Simulation summary

| Formula | System | Method | Remark | Shortest Ru–Ru bond length [Å] | Longest Ru–Ru bond length [Å] | Shortest Ru–C bond length to the adsorbate [Å] | Largest Ru(surface)–C(adsorbate) bond distance [Å] |
|---|---|---|---|---|---|---|---|
| bare Ru(0001) | surface Ru atom (bonded to 9 Ru, and to 2 C of the adsorbate; level with the adsorbate-free surface's top heavy atom; one of 3 alike) beside the adsorbed product of the step RuCp2 → Ru(C5H5)* + C5H5*, coverage 0.99 per nm² | r²SCAN+rVV10 | the product may have lower forms | 2.59 | 2.74 | 2.17 | 2.53 |